Calculated properties

Q: What does LDA give for BaSrSi in F-43m?
A: The vL (polycrystal) is 3.440 km s⁻¹, the polycrystalline transverse sound velocity is 1.856 km s⁻¹ and the elastic Debye temperature θD is 185.1 K.

Q: What does SevenNet-0 (machine-learned potential) give for W₆AlSi in Pm3̄?
A: The vL (polycrystal) is 5.229 km s⁻¹, the polycrystalline transverse sound velocity is 2.422 km s⁻¹ and the elastic Debye temperature θD is 326.1 K.

Task: estimate the PBEsol result for Co₃Zn in P6̄m2.
Answer: vL (polycrystal) 5.647 km s⁻¹, polycrystalline transverse sound velocity 2.826 km s⁻¹ and elastic Debye temperature θD 425.7 K

Task: estimate the HISS result for Al2Si2S5O in Cm.
Answer: vL (polycrystal) 7.732 km s⁻¹, polycrystalline transverse sound velocity 4.487 km s⁻¹ and elastic Debye temperature θD 573.3 K

Task: estimate the PET-OMAD-S (machine-learned potential) result for Nb₂MoRu in Fm3̄m.
Answer: vL (polycrystal) 5.896 km s⁻¹, polycrystalline transverse sound velocity 3.058 km s⁻¹ and elastic Debye temperature θD 405.7 K

Q: What does PBEsol give for Sc₄NiPt₃Sb₄ in P4̄3m?
A: The vL (polycrystal) is 4.790 km s⁻¹, the polycrystalline transverse sound velocity is 2.629 km s⁻¹ and the elastic Debye temperature θD is 319.6 K.

Task: estimate the PET-OMat-S (machine-learned potential) result for Ba2MgTeO6 in Fm-3m.
Answer: vL (polycrystal) 5.686 km s⁻¹, polycrystalline transverse sound velocity 3.313 km s⁻¹ and elastic Debye temperature θD 454.1 K

Q: What does PBEsol give for Nb₉FeRu₂ in C2/m?
A: The vL (polycrystal) is 5.891 km s⁻¹, the polycrystalline transverse sound velocity is 2.961 km s⁻¹ and the elastic Debye temperature θD is 391.6 K.

Q: What does PET-OMat-S (machine-learned potential) give for Ba₂TiMnO₆ in Fm3̄m (remark: not the ground state)?
A: The vL (polycrystal) is 6.727 km s⁻¹, the polycrystalline transverse sound velocity is 4.026 km s⁻¹ and the elastic Debye temperature θD is 567.2 K.

Task: estimate the HSE06 result for CoCu₇ in Fm3̄m (remark: not the ground state; doubtful).
Answer: vL (polycrystal) 4.848 km s⁻¹, polycrystalline transverse sound velocity 2.563 km s⁻¹ and elastic Debye temperature θD 371.5 K

Q: What does PET-OMat-S (machine-learned potential) give for CaSrGe in F4̄3m?
A: The vL (polycrystal) is 4.186 km s⁻¹, the polycrystalline transverse sound velocity is 2.417 km s⁻¹ and the elastic Debye temperature θD is 245.3 K.

Task: estimate the PET-OMat-S (machine-learned potential) result for Cs₂KRhCl₆ in Fm3̄m.
Answer: vL (polycrystal) 3.037 km s⁻¹, polycrystalline transverse sound velocity 1.627 km s⁻¹ and elastic Debye temperature θD 171.3 K

Task: estimate the PBEsol result for ordered AlP₀.₄As₀.₆ in Imm2.
Answer: vL (polycrystal) 6.462 km s⁻¹, polycrystalline transverse sound velocity 3.619 km s⁻¹ and elastic Debye temperature θD 429.0 K

Task: estimate the PET-OMat-S (machine-learned potential) result for Mg₆GeO₈ in Fm3̄m.
Answer: vL (polycrystal) 8.371 km s⁻¹, polycrystalline transverse sound velocity 5.067 km s⁻¹ and elastic Debye temperature θD 768.5 K

Q: What does PET-OMAD-S (machine-learned potential) give for Sr₂Ir in Fm3̄m?
A: The vL (polycrystal) is 3.188 km s⁻¹, the polycrystalline transverse sound velocity is 1.675 km s⁻¹ and the elastic Debye temperature θD is 179.3 K.

Task: estimate the PBEsol result for Lu4HfZrN6 in C2/m.
Answer: vL (polycrystal) 6.132 km s⁻¹, polycrystalline transverse sound velocity 3.789 km s⁻¹ and elastic Debye temperature θD 537.3 K

Task: estimate the LDA result for TiN in F-43m.
Answer: vL (polycrystal) 8.793 km s⁻¹, polycrystalline transverse sound velocity 4.426 km s⁻¹ and elastic Debye temperature θD 654.1 K
Experimentally, TiN (B1, Fm-3m) has a Debye temperature of 636 K (calorimetric, computed per mole of metal atoms only, low-temperature specific heat). Experimentally, TiN (Fm-3m) has a longitudinal speed of sound of 9.4 km/s (Brillouin scattering) and a transverse speed of sound of 5.72 km/s (Brillouin scattering).

Q: What does PBEsol give for ScGaBi₂S₆ in Pm?
A: The vL (polycrystal) is 3.417 km s⁻¹, the polycrystalline transverse sound velocity is 1.803 km s⁻¹ and the elastic Debye temperature θD is 208.0 K.

Q: What does PBEsol give for Hf₂InN in R3̄m?
A: The vL (polycrystal) is 4.692 km s⁻¹, the polycrystalline transverse sound velocity is 2.670 km s⁻¹ and the elastic Debye temperature θD is 347.5 K.

Q: What does PBEsol give for Ta₄W₄CuRu in Cmmm?
A: The vL (polycrystal) is 4.820 km s⁻¹, the polycrystalline transverse sound velocity is 2.401 km s⁻¹ and the elastic Debye temperature θD is 318.9 K.

Q: What does PBEsol give for TiNb₅Fe₄Pd₂ in I4/mmm?
A: The vL (polycrystal) is 5.989 km s⁻¹, the polycrystalline transverse sound velocity is 3.011 km s⁻¹ and the elastic Debye temperature θD is 415.1 K.

Q: What does PBEsol give for LaInGe in C2/m?
A: The vL (polycrystal) is 3.875 km s⁻¹, the polycrystalline transverse sound velocity is 2.161 km s⁻¹ and the elastic Debye temperature θD is 245.6 K.

Q: What does PET-OMAD-S (machine-learned potential) give for cubic K2SiH6 in Fm-3m?
A: The vL (polycrystal) is 4.544 km s⁻¹, the polycrystalline transverse sound velocity is 2.621 km s⁻¹ and the elastic Debye temperature θD is 372.9 K.

Task: estimate the PBEsol result for Mn₂InGe in I4mm.
Answer: vL (polycrystal) 5.500 km s⁻¹, polycrystalline transverse sound velocity 3.112 km s⁻¹ and elastic Debye temperature θD 421.3 K

Q: What does PBEsol give for SrCa₃Ag₆In₂ in Pm?
A: The vL (polycrystal) is 3.502 km s⁻¹, the polycrystalline transverse sound velocity is 1.673 km s⁻¹ and the elastic Debye temperature θD is 194.8 K.

Task: estimate the PBEsol result for AuMn₂Zn in I4̄m2 (remark: not the ground state).
Answer: vL (polycrystal) 4.172 km s⁻¹, polycrystalline transverse sound velocity 2.100 km s⁻¹ and elastic Debye temperature θD 289.1 K

Q: What does PET-OMAD-S (machine-learned potential) give for half-Heusler LiCaP in F-43m?
A: The vL (polycrystal) is 5.787 km s⁻¹, the polycrystalline transverse sound velocity is 2.796 km s⁻¹ and the elastic Debye temperature θD is 333.1 K.

Q: What does PBEsol give for Pt₆SnPb₅ in R32?
A: The vL (polycrystal) is 3.311 km s⁻¹, the polycrystalline transverse sound velocity is 1.518 km s⁻¹ and the elastic Debye temperature θD is 182.9 K.

Task: estimate the PET-OMat-S (machine-learned potential) result for Cu3BiSe4 in P-43m.
Answer: vL (polycrystal) 3.415 km s⁻¹, polycrystalline transverse sound velocity 1.309 km s⁻¹ and elastic Debye temperature θD 153.4 K

Q: What does PBEsol give for HfZrTi8Mn2 in P-1?
A: The vL (polycrystal) is 5.660 km s⁻¹, the polycrystalline transverse sound velocity is 3.009 km s⁻¹ and the elastic Debye temperature θD is 395.8 K.

Q: What does HSE06 give for Sr₂Ru₄Ge₂AsP in Amm2?
A: The vL (polycrystal) is 4.913 km s⁻¹, the polycrystalline transverse sound velocity is 3.056 km s⁻¹ and the elastic Debye temperature θD is 378.3 K.

Task: estimate the PBEsol result for ordered Sn₀.₅Si₂.₅Pb in Cm.
Answer: vL (polycrystal) 4.402 km s⁻¹, polycrystalline transverse sound velocity 2.516 km s⁻¹ and elastic Debye temperature θD 280.8 K